DFT results

An O atom (bonded to 1 In and 3 Zn at 2.02 to 2.14 Å) in amorphous oxide of In and Zn in the atomic ratio 1:2 (defect-free, quenched sample 3) was studied in r2SCAN with semicore states (remark: such values missed their lab check; a learned potential made the glass; the sign means little, as η is near 1), where its quadrupole coupling C_Q of ¹⁷O equals -3.17 MHz.

Within LAK on r2SCAN geometries, an O atom (bonded to 3 In and 1 Zn; 2.68 Å from the defect) at an O vacancy (charge +2; the missing O was bonded to 4 In; nearest metals In at 2.1 Å, In at 2.3 Å, In at 2.5 Å, In at 2.6 Å and In at 3.3 Å) in amorphous In-Zn oxide (In:Zn = 2:1) (remark: such values missed their lab check; a learned potential made the glass) is found to have a quadrupole coupling C_Q of ¹⁷O of 4.52 MHz.

the reaction HfHCpN* → HfHN* + (Cp)* on Hf/N-terminated HfN(100) was studied in optB88-vdW//rev-vdW-DF2 (remark: this method puts whole depositions too far uphill), where its reaction energy (each species adsorbed separately) equals 0.83 eV.

A Ga atom (bonded to 4 O; 3.25 Å from the defect) at an O vacancy (charge 0; the missing O was bonded to 1 Ga and 3 Zn; nearest metals Zn at 1.6 Å, Ga at 1.6 Å, Zn at 1.8 Å, Ga at 3.0 Å and Zn at 3.0 Å) in amorphous oxide of Ga and Zn in the atomic ratio 1:1 was studied in DFT-r2SCAN (remark: such values missed their lab check; a learned potential made the glass), where its quadrupole coupling C_Q of ⁷¹Ga equals 11.1 MHz and its field-gradient asymmetry η equals 0.85.

Within r2SCAN molecular dynamics, the recoil ejection of AlF from the surface of initially unterminated α-Al2O3(0001) carrying O-to-2 F replacements at 5.1 per nm² (kick along the outward normal to the group AlF as a whole, which has 2 Al-O and 2 Al-F bonds to the surface and whose Al lies 1.15 Å below the highest atom, 1.37 nm² cell at 0 K, one trajectory after a recoil of 7.644 eV) (remark: may be off, as the trajectory didn't conserve energy well) is found to have a gain in potential energy (at 9.29 fs) of 1.39 eV, a gain in potential energy (at 21.17 fs) of 3.28 eV, a gain in potential energy (at 35.74 fs) of 4.52 eV, a gain in potential energy (at 63.8 fs) of 5.39 eV, a gain in potential energy (at 102.75 fs) of 5.96 eV and a gain in potential energy (at 141.75 fs) of 5.82 eV.

the gas-phase dissociation TiH(vinyl)3 → TiH(vinyl)2 + C2H3 was studied in PBE0-D3(BJ)//ωB97X-D3(BJ) (remark: not checked against measurements), where its bond dissociation energy at 0 K equals 2.73 eV.

One NO molecule in amorphous SiBCN with 8 at.% H (Si28B24N54C8H10 model) (at one cell's bottleneck, in a ring of 2 Si, 5 B, 2 C and 5 N atoms, centred 1.23 Å from the nearest atom of the undisturbed glass, closest contact O to H 1.81 Å, at the transition state) was studied in r2SCAN+rVV10 (remark: the glass is a bond-switching model; the search can miss sites where the gas takes an electron or reacts; for the intact gas, which may also react with the glass), where its harmonic wavenumber of the guest with the glass held still (highest mode) equals 1790 cm-1, its harmonic wavenumber of the guest with the glass held still (2nd highest mode) equals 340 cm-1, its harmonic wavenumber of the guest with the glass held still (3rd highest mode) equals 330 cm-1, its harmonic wavenumber of the guest with the glass held still (4th highest mode) equals 300 cm-1 and its harmonic wavenumber of the guest with the glass held still (5th highest mode) equals 170 cm-1.

the Rh_4 cluster on a 1T-PtSe2 monolayer (lowest form found, unreacted with the surface) was studied in r2SCAN+rVV10 (remark: this method missed its lab check; rests on an intact structure that is metastable against reacting with the surface), where its binding energy per atom against isolated adatoms (positive if bound) equals 0.60 eV.